Crystal; Theory; Remark; Result; experiment
a-Tm0.8Al0.2O1.09N0.27 on top of GaN; dielectric-dependent PBE0; "a learned potential made the glass; 4f levels left out"; calculated insulator gap 4.286 eV; -
Pnma Sr3GeO(010) on I41/a ZrGeO4(001); r2SCAN+rVV10; -; "work of separation 1.36 J/m²; shortest distance across 2.04 Å; interface dipole -1.66 eV"; -
ZnCdSe (Zn content 93.75%)/ZnSSe (Se content 81.25%) heterojunction, pseudomorphic on ZnSe(110); HSE06+SOC; -; "electron barrier from the first layer into the second 0.025 eV; hole barrier from the first layer into the second 0.106 eV; calculated first layer's gap 2.235 eV; calculated second layer's gap 2.366 eV"; -
MgSiAs2(101)/ZnSnP2(101) junction, coincidence cell 2; r2SCAN+rVV10; -; "work of separation 2.05 J/m²; shortest distance across 2.25 Å; interface dipole -0.48 eV"; -
Ti3Al(0001)/Th(110) junction; r2SCAN+rVV10; -; "work of separation 2.78 J/m²; shortest distance across 2.64 Å; contact potential 1.18 eV"; -
Pm-3m ScAl3(100) on I4/mmm Mn3Ga(001); r2SCAN+rVV10; -; "work of separation 3.60 J/m²; shortest distance across 2.55 Å; contact potential 0.27 eV"; -
CuCl(110)/CuGaSe2(110) junction; r2SCAN+rVV10 with HSE06 band edges; this method missed its lab check; "valence offset (film less substrate) -0.35 eV; conduction offset (film less substrate) 0.65 eV"; -
ZrN(100)/Mg2NF(001) junction; r2SCAN+rVV10; -; "shortest distance across 2.20 Å; interface dipole 0.35 eV"; -
Cu(100)/BaWO4(001) junction; r2SCAN+rVV10; -; "shortest distance across 2.10 Å; interface dipole 1.21 eV"; -
Ni2Si(100)/Ta3I7(001) junction; r2SCAN+rVV10; -; "shortest distance across 2.45 Å; interface dipole -0.28 eV"; -
GaAs/ZnCdSe (Zn content 75%) heterojunction, pseudomorphic on GaAs(110); HSE06+SOC; this method failed a lab check: barrier for electrons; electron barrier from the first layer into the second -0.148 eV; -
TiSe2/ML ZrS2 contact; r2SCAN+rVV10 with HSE06 band edges; this method failed a lab check: a barrier's change between two contacts, against spectra; "electron barrier 0.465 eV; hole barrier 1.521 eV"; -
a-BO1.09N0.27 on top of ML MoSe2; DFT-r2SCAN; "a learned potential made the glass; this method failed its lab check"; "insulator density 1.680 g/cm³; insulator's optical permittivity 2.234"; -
CuAlTe2(103)/AgInS2(103) junction; r2SCAN+rVV10; -; "work of separation 1.54 J/m²; shortest distance across 2.25 Å; interface dipole -0.32 eV"; -
Sr2PdO3(001)/YSF(0001) junction; r2SCAN+rVV10; -; "work of separation 1.21 J/m²; shortest distance across 2.25 Å; interface dipole -3.27 eV"; -
YCu5(10-10)/Pt3Si(110) junction; r2SCAN+rVV10; -; "work of separation 3.82 J/m²; shortest distance across 2.47 Å; contact potential -2.05 eV"; -
LaAl0.5Y0.5O3/K0.5Ag0.5SbO3 heterojunction, pseudomorphic on PbTi0.75Ge0.25O3(001); a dielectric-dependent hybrid+SOC; -; "hole barrier from the first layer into the second -0.721 eV; calculated first layer's gap 6.823 eV; calculated second layer's gap 1.159 eV"; -
Ga2AsP(110) covered by ZrN; r2SCAN with HSE06 band edges; "this method failed a lab check: a barrier's change between two contacts on one III–V crystal; this method failed a lab check: a barrier's change between two nitrides or other such compounds on Si or Ge"; "electron barrier 0.94 eV; hole barrier 0.86 eV"; -
CdZnTe2(001) covered by Lu3Si5; DFT-r2SCAN; -; interface energy -0.15 J/m²; -
3C-SiC(001) covered by Ti4P3; r2SCAN with HSE06 band edges; this method failed its lab check; "electron barrier 0.06 eV; hole barrier 2.16 eV"; -
F-43m InAs(111)A on F-43m AlSb(111)B, fit 3; r2SCAN+rVV10 with HSE06 band edges; not checked against measurements; "valence offset (film less substrate) -0.11 eV; conduction offset (film less substrate) -1.37 eV"; "the interface of AlSb with InAs: conduction band offset 1.35 eV (AlSb's edge is the higher, 300 K); the interface of InAs with AlSb: valence band offset 0.11 eV (AlSb's edge is the higher, 300 K)"
CdZnTe2(100) [zincblende (110)]/TlBiTe2(10-14) junction; r2SCAN+rVV10 with HSE06 band edges; -; conduction offset (film less substrate) 1.27 eV; -
MgWO4(110)/Sr3SiO(100) junction; r2SCAN+rVV10; -; "work of separation 1.18 J/m²; shortest distance across 2.43 Å; interface dipole 1.80 eV"; -
Co2FeSi(110)/Ba3V2O8(01-12); r2SCAN+rVV10 with HSE06 band edges; this method failed a lab check: a barrier's change between two metals on one substrate; "electron barrier 1.00 eV; hole barrier 4.34 eV"; -